DFT results

r2SCAN run on delafossite CuGaO₂ finished: ΔHf = -1.49 eV atom⁻¹
r2SCAN+rVV10 run on tetragonal CaLaRu₄B₄ in P4/mmm finished: ΔHf = -0.45 eV atom⁻¹
r2SCAN+rVV10 run on ThSn2 in Cmcm finished: ΔHf = -0.62 eV atom⁻¹
r2SCAN+rVV10 run on monoclinic LiYCu₄Te₄ in P2/m finished: ΔHf = -0.58 eV atom⁻¹
r2SCAN+rVV10 run on HfZrSiCl2 in P3m1 finished: ΔHf = -1.42 eV atom⁻¹
r2SCAN run on cubic LiRh₂Sn in Fm3̄m finished: ΔHf = -0.58 eV atom⁻¹
HSE06+D3 run on tetragonal HgSO₄ in P4̄2c finished: ΔHf = -1.03 eV atom⁻¹ [experiment: HgSO4 (Pmn21): formation enthalpy -1.2164 eV/atom (298 K)]
r2SCAN+rVV10 run on rhombohedral NiPtTe₂ in R3m finished: ΔHf = -0.19 eV atom⁻¹
HSE06+D3 run on orthorhombic In₃AsSe₂S in Pmn2₁ finished: ΔHf = -0.53 eV atom⁻¹
r2SCAN+rVV10 run on triclinic ordered KNaSe₁.₅S₁.₅ in P1 finished: ΔHf = -0.88 eV atom⁻¹
HSE06 run on stannite Cu₂CdGeSe₄ in I4̄2m finished: ΔHf = -0.47 eV atom⁻¹
r2SCAN+rVV10 run on orthorhombic KCl₃ in Pnnm finished: ΔHf = -1.26 eV atom⁻¹
optB86b-vdW run on trigonal PbHgSe₂ in P3m1 finished: ΔHf = -0.30 eV atom⁻¹
r2SCAN run on trigonal CdAlSbTe in P3m1 finished: ΔHf = -0.40 eV atom⁻¹
PBEsol run on BaSn5 in P6/mmm finished: ΔHf = -0.36 eV atom⁻¹
r2SCAN+rVV10 run on Sr3NbAs3O in Pnma finished: ΔHf = -1.68 eV atom⁻¹
r2SCAN+rVV10 run on cubic PtSnS in P2₁3 finished: ΔHf = -0.68 eV atom⁻¹
r2SCAN run on monoclinic Tc₅ZnGa₃Si₆ in Cc finished: ΔHf = -0.43 eV atom⁻¹
r2SCAN run on Li3Y2Co9O18 in C2/m finished: ΔHf = -1.88 eV atom⁻¹
r2SCAN+rVV10 run on chalcopyrite CdSnAs₂ in I4̄2d finished: ΔHf = -0.18 eV atom⁻¹ [experiment: formation enthalpy -60.7 kJ/mol, or -0.157 eV/atom]
r2SCAN+rVV10 run on CuMgAsSe4 in I-4 finished: ΔHf = -0.44 eV atom⁻¹
r2SCAN+rVV10 run on KSbTe in Cmme finished: ΔHf = -0.46 eV atom⁻¹
r2SCAN+rVV10 run on rhombohedral KNbN₂ in R3̄m finished: ΔHf = -0.95 eV atom⁻¹
r2SCAN run on rhombohedral CeYbN₂ in R3̄m finished: ΔHf = -1.68 eV atom⁻¹
r2SCAN run on tetragonal LaRu₆Pd₂Ga₈ in I4/mmm finished: ΔHf = -0.48 eV atom⁻¹
r2SCAN run on CsBeF3 in Pm-3m finished: ΔHf = -2.74 eV atom⁻¹
r2SCAN run on trigonal La₃Ga₂AlH₁₈ in P3̄ finished: ΔHf = -0.33 eV atom⁻¹
r2SCAN run on hexagonal Ra₃PdNH₃ in P6₃/m finished: ΔHf = -0.46 eV atom⁻¹
r2SCAN run on tetragonal VOs₈Al₅B₄ in P4/mmm finished: ΔHf = -0.40 eV atom⁻¹
rev-vdW-DF2 run on monoclinic CaBiS₂I in C2/m finished: ΔHf = -1.17 eV atom⁻¹
PBEsol run on tetragonal Mg₂NbRhH₄ in P4/mmm finished: ΔHf = -0.26 eV atom⁻¹
HSE06+D3 run on rhombohedral ordered GeTe₀.₅Se₀.₅ in R3̄m finished: ΔHf = -0.13 eV atom⁻¹